Q: What does rev-vdW-DF2 give for C2H5 adsorbed on Si-terminated Mo3Si(110)?
A: The sum of net atomic Bader charges over the adsorbate is -0.61 e, the Δφ on adsorption at 1.35 nm² per adsorbate is -0.15 eV and the top harmonic vibrational frequency of the adsorbed species is 2986 cm⁻¹.

Task: estimate the rev-vdW-DF2 result for ring-C6 adsorbed on Mo(110) (ring-C6: a ring of bare carbon atoms).
Answer: sum of net atomic Bader charges over the adsorbate -2.86 e, Δφ on adsorption at 1.12 nm² per adsorbate 0.02 eV and top harmonic vibrational frequency of the adsorbed species 1103 cm⁻¹

Q: What does r2SCAN+rVV10 give for adsorbed NF₂ on alpha-cristobalite SiO₂(101), 4.9 single SiOH/nm² (molecular adsorption, coverage 0.61 nm⁻²) (remark: at best metastable, as a reacted form is lower in r2SCAN+rVV10)?
A: The adsorbate charge state from Bader charge analysis (net charge, electron gain negative) is -0.01 e, the ΔE_vac on adsorption is -0.06 eV and the adsorbate spin magnetic moment from Hirshfeld partitioning (absolute value) is 0.99 Bohr magnetons.

Task: estimate the r2SCAN+rVV10 result for W(CO)6 adsorbed on bare NiSi(010), in the setting Pnma, whose b is the shortest axis (coverage 0.89 per nm², intact) (remark: the thin slab distorts; the surface is metastable, as it has a lower form; a bond of the surface opens).
Answer: adsorbate charge state from Bader charge analysis (net charge, electron gain negative) -2.28 e and change in surface work function due to the adsorbate 0.32 eV

Q: What does r2SCAN+rVV10 give for SiH2Cl2 adsorbed on GaN(0001), with OH on three in four of the top Ga atoms and H2O on the rest (coverage 0.95 per nm², intact) (remark: the slab has an unscreened polarization field; the surface is metastable, as it has a lower form; at best metastable, as a reacted form is lower in r2SCAN+rVV10; a bond of the surface opens)?
A: The adsorbate charge state from Bader charge analysis (net charge, electron gain negative) is 0.08 e and the ΔE_vac on adsorption is 1.07 eV.

Q: What does r2SCAN+rVV10 give for HfCl4 adsorbed on amorphous Al2O3 with 7.2 OH per nm² (coverage 0.90 per nm², intact) (remark: one small patch, and a learned potential made the glass; the surface is metastable, as it has a lower form; a bond of the surface opens)?
A: The adsorbate charge state from Bader charge analysis (net charge, electron gain negative) is -0.18 e and the ΔE_vac on adsorption is 1.34 eV.

Q: What does r2SCAN+rVV10 give for Mo(CO)₆ precursor or gas species adsorbed on hydroxylated anatase TiO₂(001), terminal OH site density 4.7/nm² (molecular adsorption, coverage 0.78 nm⁻²) (remark: the real surface's reconstruction is left out)?
A: The adsorbate charge state from Bader charge analysis (net charge, electron gain negative) is -0.01 e and the ΔE_vac on adsorption is -0.08 eV.

Q: What does r2SCAN+rVV10 give for Si(nPr)Cl3 adsorbed on hydroxylated monoclinic ZrO2(-111), with 4.5 bridging OH per nm² (molecular adsorption, coverage 0.75 nm⁻²) (remark: partly dissociated, with a bond stretched by over 18%; at best metastable, as a reacted form is lower in r2SCAN+rVV10; a bond of the surface opens)?
A: The adsorbate charge state from Bader charge analysis (net charge, electron gain negative) is 0.09 e and the ΔE_vac on adsorption is 0.41 eV.

Task: estimate the rev-vdW-DF2 result for Ru(acac)2(CO) adsorbed on Ru(10-15) (acac: acetylacetonate).
Answer: sum of net atomic Bader charges over the adsorbate -1.24 e, Δφ on adsorption at 1.69 nm² per adsorbate -0.44 eV and top harmonic vibrational frequency of the adsorbed species 3065 cm⁻¹

Task: estimate the r2SCAN+rVV10 result for B₂H₆ on Ge(100)-(2×1) with each dimer atom capped by a single H (molecular adsorption, coverage 0.78 nm⁻²).
Answer: adsorbate charge state from Bader charge analysis (net charge, electron gain negative) -0.02 e and ΔE_vac on adsorption 0.02 eV

Q: What does r2SCAN+rVV10 give for PH₃ adsorbed on hydroxylated m-HfO₂(1̄11), 2.3 terminal + 2.3 bridging OH nm⁻² (molecular adsorption, coverage 0.76 nm⁻²)?
A: The adsorbate charge state from Bader charge analysis (net charge, electron gain negative) is 0.07 e and the ΔE_vac on adsorption is -0.34 eV.

Task: estimate the rev-vdW-DF2 result for H₂ adsorbed on Cl-precovered (8.1 nm⁻²) Si-terminated CoSi₂(111) (supercell area of 1.12 nm²) (remark: the surface itself rearranges).
Answer: sum of net atomic Bader charges over the adsorbate 0.00 e, ΔΦ (after minus before adsorption) 0.00 eV and top harmonic vibrational frequency of the adsorbed species 4294 cm⁻¹

Q: What does r2SCAN+rVV10 give for β-phase Si₃N₄(0001) with 6.0 NH₂ and 6.0 NH per square nanometre and HfCl₄ adsorbed on it (molecular adsorption, coverage 0.67 nm⁻²)?
A: The adsorbate charge state from Bader charge analysis (net charge, electron gain negative) is -0.11 e and the ΔE_vac on adsorption is 1.34 eV.

Task: estimate the r2SCAN+rVV10 result for SF₄ adsorbed on the bare (111) facet of Rh (molecular adsorption, coverage 1.01 nm⁻²).
Answer: adsorbate charge state from Bader charge analysis (net charge, electron gain negative) -0.57 e and change in surface work function due to the adsorbate 0.52 eV

Task: estimate the r2SCAN+rVV10 result for MoOCl4 adsorbed on bare Cu2O(111) (coverage 0.81 per nm², intact) (remark: partly dissociated, with a bond stretched by over 18%; the gap nearly closes, so it's sensitive to the cell and method; distant slab atoms move, so it may depend on the cell's size; the surface is metastable, as it has a lower form; at best metastable, as a reacted form is lower in r2SCAN+rVV10).
Answer: adsorbate charge state from Bader charge analysis (net charge, electron gain negative) -0.81 e, ΔE_vac on adsorption 0.86 eV and adsorbate spin magnetic moment from Hirshfeld partitioning (absolute value) 0.90 Bohr magnetons

Q: What does rev-vdW-DF2 give for SiH₂Br adsorbate on the silicon-terminated (112) face of tetragonal-phase MoSi₂ (remark: some starts fell apart, so it may be short-lived)?
A: The sum of net atomic Bader charges over the adsorbate is -0.09 e, the Δφ on adsorption at 1.24 nm² per adsorbate is 0.16 eV and the top harmonic vibrational frequency of the adsorbed species is 2146 cm⁻¹.